Calculated properties

When the reaction BH2F* → BH2* + F* on Pt(111) is calculated with rev-vdW-DF2 (remark: this method missed its lab check; only an estimate, as no saddle converged; a reactant or product has no intact minimum), the apparent activation barrier, referenced to the gas-phase reactant is -0.04 eV.
When the clean Ru(10-10) surface after uptake of 8.7 H atoms/nm² (A = 0.92 nm² per surface cell) is calculated with r²SCAN+rVV10 (remark: from a provisional projection; its electronic state is in doubt; r2SCAN+rVV10's magnetism here may be an artefact), the initial-state average ICOHP of the back bonds to Ru left unbroken, for surface Ru that gains 2 added H neighbors is -1.64 eV and the ⟨ICOHP⟩ of intact Ru–Ru backbonds, after modification, surface Ru with 2 added H is -1.48 eV.
We ran DFT (r2SCAN) on an O atom (bonded to 2 In and 2 Zn; 3.54 Å from the defect) at an O vacancy holding two H (charge +2; as one H on metal and a hydroxyl; the missing O was bonded to 2 In, 1 Ga and 1 Zn; nearest metals In at 2.2 Å, Zn at 2.2 Å, In at 2.3 Å, Ga at 2.3 Å and In at 3.4 Å) in a-InGaZnO (In:Ga:Zn = 5:1:3) (remark: such values missed their lab check; a learned potential made the glass) and found that its ¹⁷O quadrupolar coupling constant C_Q is -2.62 MHz and its quadrupolar asymmetry parameter ηQ is 0.61.
We ran DFT (PBEsol) on perovskite SrTiO3 with 1 Ba for Sr and 1 Hf for Ti in 8 formula units (one quasi-random cell, stress-free, space group R3) (remark: not checked against measurements) and found that its lowest zone-center optical phonon frequency of the 40-atom cell without LO-TO splitting is 70 cm⁻¹ and its highest optical phonon frequency at q = 0 (40-atom cell, no non-analytical correction) is 833 cm⁻¹.
When the reaction Si-O + HCl → Si-Cl + H-O of one molecule with one Si-O bond in amorphous SiO2 of ordinary density, built by bond switching (at one 1.62 Å bond picked as typical, with the attacked Si bonded to 4 O, and the leaving O to 2 Si at an angle of 156° to the bond, in the product) is calculated with r²SCAN+rVV10 (remark: the glass is a bond-switching model; the attacked bond doesn't fully break), the net Bader charge of the silicon atom under attack is 3.22 e, the Bader charge q(O) of the leaving atom is -1.55 e, the net Bader charge on the reacting molecule's Cl is -0.77 e and the AIM charge on the hydrogen atom being transferred is 0.68 e.
We ran RPBE on a Mn adatom on V(110) (remark: the same calculation in r2SCAN+rVV10 missed its lab check on barriers; the program warned about an electronic state; functionals disagree on its spin; the slab's magnetism may be an artefact) and found that its minimum activation energy for surface diffusion by hopping is 0.199 eV.
We ran ωB97M-V//ωB97X-D3(BJ) on the gas-phase adduct of RhF6 with CH3SH preceding protonolysis to Rh(CH3S)F5 and HF (quartet state) (remark: not checked against measurements) and found that its enthalpy minus the summed enthalpies of the isolated reactants, all at 298 K is -203.4 kJ mol⁻¹.
We ran hybrid DFT (HSE06) on Mg on Al's site next to interstitial Cu in α-Al2O3 (space group R-3c) (charge +1, spin 1/2, about C1 symmetry, nucleus: O with 4 Al at 1.91 to 2.11 Å and 1 Cu at 1.96 Å, 1.96 Å from the atom with the most spin) and found that its net p-electron spin within the atom's projector augmented-wave sphere is 0.058 electrons.
When a tantalum dopant on a gallium site (Ta_{Ga}) in AlGa3P4 (space group No. 215) (chemically ordered alloy) is calculated with hybrid DFT (HSE06), the spectral width of the emission at T = 300 K (e⁻ capture, initial q = +1) is 0.21 eV.
When Ag (space group No. 225) (under (111)[1-10] shear, all other stress components relaxed) is calculated with RPBE (remark: so low a stress is rough, and there may be a later peak), the true stress in shear at 17.5% strain is 1.07 GPa.
We ran r²SCAN ΔSCF on an O atom (neighbours Ga at 1.85 Å (which has 5 O), Ga at 1.97 Å (5 O), Zn at 2.00 Å (5 O)) in amorphous Ga-Zn oxide (Ga:Zn = 1:1) (defect-free, quenched sample 5) (remark: not checked against measurements; a learned potential made the glass) and found that its ΔBE(O 1s) relative to the O mean in the defect-free film is -0.76 eV.
When N on O's site next to N on O's site in HfZrO4 (space group Pc) (polar orthorhombic phase, Hf and Zr in alternate (001) planes, charge -1, spin 1/2, on the O site with 2 Hf and 1 Zr at a mean 2.11 Å and the O site with 2 Hf and 2 Zr at a mean 2.19 Å, about C1 symmetry, nucleus: Hf with 1 N at 2.10 Å and 6 O at 2.11 to 2.25 Å, 2.1 Å from the atom with the most spin) is calculated with DD-PBE0 on HSE06 geometries (remark: this charge is never the stable one; the isotropic part lacks core polarization), the Hf-177 isotropic HFCC is -25.1 MHz and the ¹⁷⁷Hf dipolar HFC A_dip (A∥ = A_iso + 2A_dip) is 0.71 MHz.
When Ge segregated to a substitutional site at the Σ5 (310)[001] STGB in fcc Cu (coverage of 1 Ge per 0.20 nm² of grain boundary, strained in tension perpendicular to the boundary at 0 K without Poisson contraction, 40-site bicrystal supercell with a smallest lateral dimension of 3.6 Å and boundaries separated by 12 Å) is calculated with DFT (PBEsol) (remark: not checked against measurements; usually a few % past an instability), the ideal tensile strength σ_max (peak normal stress) is 14.8 GPa.
When Nb on Al's site in TiAl3 (space group I4/mmm) (the lowest of the inequivalent sites) is calculated with PBEsol on r²SCAN geometries (remark: not checked against measurements), the solution energy of Nb relative to bulk Nb and bulk Al is 0.62 eV.
We ran binary-encounter-Bethe (BEB) theory on G0W0 levels//ωB97X-D3(BJ) on gaseous Cu(hfac) (name: (hexafluoroacetylacetonato)copper) (remark: not checked against measurements) and found that its peak electron-impact total ionization cross section (TICS) is 22.0 Å² and its electron energy at the peak of the ionisation cross section is 111 eV.
When the reaction H2 → H* + H* (dissociative adsorption) on bare wurtzite ZnO(10-10) (lateral cell size 1.34 nm²) is calculated with r²SCAN+rVV10 (remark: a product with both H on O may be much lower), the dipole change Δp along the outward normal, adsorbed products vs. surface before the step is 0.00 e Å.
We ran a collision-limit estimate on ωB97M-V//PBE0-D3(BJ) on the gas-phase reaction La(C5Me5)3 → La(C5Me5)2 + C5Me5 (remark: not checked against measurements; the functionals disagree widely) and found that its upper-limit estimate of log10(k∞ / s⁻¹) at T = 200 °C is -11.5, its upper-limit estimate of log10(k∞ / s⁻¹) at T = 300 °C is -5.5 and its upper-limit estimate of log10(k∞ / s⁻¹) at T = 400 °C is -1.3.
We ran PBEsol on HSE06 geometries on the niobium–nitrogen complex (Nb_{Zr}–N_{O}) in monoclinic O2Zr (charge +1, spin 1/2, on the O site with 3 Zr at a mean 2.09 Å, about C1 symmetry, nucleus: Zr with 6 O at 2.06 to 2.25 Å and 1 N at 2.19 Å, 2.19 Å from the atom with the most spin) (remark: not checked against measurements; this charge is never the stable one) and found that its ⁹¹Zr quadrupole coupling constant CQ is -24.3 MHz.
We ran one-shot HSE06 on r²SCAN+rVV10 orbitals and geometries on an unsupported (-111) nanosheet comprising 6 cationic layers of m-ZrO2 (P21/c) (2 H2O adsorbed on each face and 1 Sr for Zr with 1 V_O, all per 44 Å² cell, dopants mid-slab) (remark: not checked against measurements) and found that its dopant formation energy with rock-salt SrO as source and monoclinic ZrO2 as sink is 1.451 eV per Sr.
We ran a mean-field microkinetic model on optB88-vdW//rev-vdW-DF2 (worse than guessing on published processes) on thermal ALD of W on W(110) using WO2Cl2 and SiH(CH3)3 (doses: 10 Pa for 2 s then 100 Pa for 10 s, with 5 s purges) (remark: this model missed its lab check; some by-products' volatility is assumed; saturation is unsure, as dense layers rebuild the surface; no growth of W, with solid C favoured; that may be false, as this functional puts deposition too far uphill) and found that its net W deposition per ALD cycle at 100 °C is 0.00 atoms/nm², its net W deposition per ALD cycle at 200 °C is 0.00 atoms/nm² and its net W deposition per ALD cycle at 300 °C is 0.00 atoms/nm².
We ran RPBE-D3//r²SCAN+rVV10 on CoCp2 adsorbed on bare In0.5Ga0.5As(110) (coverage 0.69 per nm², intact) (remark: the same calculation in r2SCAN+rVV10 missed its lab check; the alloy is an ordered stand-in) and found that its adsorption energy (negative if bound) is -0.86 eV.
We ran TASK on InPd2 (space group No. 62) (remark: not checked against measurements) and found that its areal ballistic conductance for transport normal to the (111) plane is 0.598 ×10¹⁵ S/m² and its average Sharvin conductance per unit area over all plane orientations is 0.589 ×10¹⁵ S/m².
We ran DFT (PBEsol) on the band of the antisymmetric C-H stretch of CH3 bonded to Si (6 modes per cell) at the reacting site after the step O-H* + SiMe3(NMe2) → O-SiMe3* + HNMe2 on hydroxylated hexagonal La2O3(0001), with 10.0 OH per nm² (1.2 nm² cell) (remark: not checked against measurements; one of several forms of this termination; the product may have lower forms; rough, from few k-points) and found that its integrated IR absorption intensity per cell, summed over both in-plane polarisations is 59 km/mol.
When the deprotonation of [Y(C6H5O7)(H2O)5] to [Y(C6H4O7)(H2O)5]⁻ and H⁺ in aqueous solution (ligand, in any protonation state: citrate) is calculated with PBE0-D3(BJ)/SMD//B3LYP-D4 with 12 explicit outer waters (remark: the same calculation in ωB97M-V/SMD missed its lab check; the method's mean absolute error on like measurements is 2.2 log units), the pKa (25 °C) is 8.8.
We ran DD-PBE0 on HSE06 geometries on the carbon–boron complex (C_{N}–B_{Si}) in N2OSi2 (space group No. 36) (charge -1, spin 1/2, about C1 symmetry, nucleus: Si with 1 O at 1.64 Å, 2 N at 1.73 to 1.74 Å and 1 C at 1.81 Å, 1.81 Å from the atom with the most spin) (remark: the isotropic part lacks core polarization) and found that its isotropic ²⁹Si hyperfine parameter A_iso is 41.6 MHz and its axial spin-dipolar term b of the ²⁹Si A-tensor (A∥ = a_iso + 2b) is -2.04 MHz.
When a V_O–N complex near the m-HfO2(001)/a-SiO2 interface (0.8 Å from interface 2, on the monoclinic HfO2 side) is calculated with DFT (r2SCAN) (remark: one site in one model; the same calculation in HSE06 missed its lab check), the (+1/-1) charge transition level above the VBM of monoclinic HfO2 is 1.75 eV.
We ran LAK on r²SCAN geometries on a Zn atom (neighbours O at 1.80, 1.92 and 2.01 Å; nearest metal Ga at 3.08 Å; 2.19 Å from the defect) at an O vacancy with one H 3.7 Å away (charge 0; as H on metal; the missing O was bonded to 2 In and 1 Ga; the metals nearest to the vacant site are In at 2.0 Å, Zn at 2.2 Å, Zn at 2.6 Å, Zn at 2.7 Å and Ga at 2.9 Å) in amorphous InGaZnO4 (cooled at 270 K/ps) (remark: a learned potential made the glass; it may ionize in a larger cell) and found that its integrated s spin density within the atom's PAW sphere is -0.002 electrons, its α minus β p-electron population in the atom's PAW sphere is 0.003 electrons and its spin-up minus spin-down d occupation in the atom's PAW sphere is 0.009 electrons.
When the aqueous cleavage of the Si-N bond of Si(NH2)2(OH)-NHSiH3 (a cluster model of silicon nitride) by water (2 further explicit waters, in pure water, associative path) is calculated with ωB97M-V/SMD//B3LYP-D4 (remark: this method missed its lab check), the electronic energy of the reactant complex relative to the isolated reactants is -45.8 kJ mol⁻¹, the Eel(TS1) − Eel(separated reactants) for Si–O bond formation with 2 H transfers is 9.7 kJ mol⁻¹, the electronic energy of INT1 (adduct) relative to the isolated reactants is -78.6 kJ mol⁻¹, the ΔE_elec of the H-transfer transition state TS2 vs. separated reactants is -27.2 kJ mol⁻¹, the electronic energy of the second intermediate (adduct) relative to the isolated reactants is -33.7 kJ mol⁻¹ and the electronic energy of TS3 (H transfer) relative to the separated reactants is -30.1 kJ mol⁻¹.
When the reaction SnH3* + H* → SnH2* + H2(g) (elimination from an adsorbed fragment; the group's H leaves with the other site's H) at two bonded surface atoms (Si-SnH3 and Si-H) on Si(110) (rest of the surface covered with H) (lateral cell size 1.25 nm²) is calculated with transition-state theory on RPBE//r²SCAN+rVV10 (remark: not checked against measurements), the base-10 logarithm of the rate constant in s⁻¹ for crossing the activation barrier at 400 °C is 0.1, the base-10 logarithm of the rate constant in s⁻¹ for crossing the activation barrier at 600 °C is 3.2, the base-10 logarithm of the rate constant in s⁻¹ for crossing the activation barrier at 800 °C is 5.1 and the base-10 logarithm of the rate constant in s⁻¹ for crossing the activation barrier at 1000 °C is 6.4.
We ran hybrid DFT (HSE06) on the sulfur–indium complex (S_{Ge}–In_{Ge}) in alpha-Ge (at the measured lattice, charge 0, spin 1/2, about C3v symmetry, nucleus: Ge with 4 Ge at 2.45 to 2.46 Å, 9.8 Å from the atom with the most spin, mean of 3 alike) (remark: the cell is far too small for this state; sensitive to the k-mesh) and found that its spin-up minus spin-down electron count in the atom's Voronoi cell is 0.003 electrons and its PAW-sphere s spin population of the atom is 0.002 electrons.
When gaseous IrCp2 (name: bis(cyclopentadienyl)iridium) is calculated with binary-encounter-Bethe (BEB) theory on G0W0 levels//ωB97X-D3(BJ) (remark: not checked against measurements), the Maxwellian electron-impact ionization rate coefficient at Te = 2 eV is 4.4e-15 m³/s, the Maxwellian electron-impact ionization rate coefficient at Te = 3 eV is 1.8e-14 m³/s, the Maxwellian electron-impact ionization rate coefficient at Te = 5 eV is 7.5e-14 m³/s and the Maxwellian electron-impact ionization rate coefficient at Te = 10 eV is 2.9e-13 m³/s.
We ran ωB97M-V/C-PCM//B3LYP-D4 on OH⁻-mediated In–As bond scission in the InAs model cluster In(OH)2(H2O)-AsH2 in water (without additional explicit water molecules, etchant 1 mol L⁻¹, hydrolysis route) (remark: this method missed its lab check; the change with temperature is unreliable; the metal has fewer neighbors than in many solids, so may react far more easily than its film; the metal may hold too few waters; with so few waters the barrier may be far off; ωB97M-V's barriers on metals are below measured ones) and found that its log10 of the per-bond transition state theory rate in s⁻¹ at 80 °C in 1 M etchant is -2.6.